DFT results

- tetragonal V3Ta2Al [P4/mmm]: DFT-PBEsol lowest optical-branch frequency at the BZ center (negative for an imaginary mode) 90.85 1/cm